Calculated properties

TaNbSb2 in Pc by PET-OMAD-S (machine-learned potential) (remark: without LO-TO splitting) => highest Γ-point phonon frequency 255 1/cm